Computed values

With vdW-DF3-opt2, we obtain for Pb substituting for Ga in La2GaAl5 (Amm2) (1 in 4) (remark: doubtful) a substitution energy of 0.71 eV.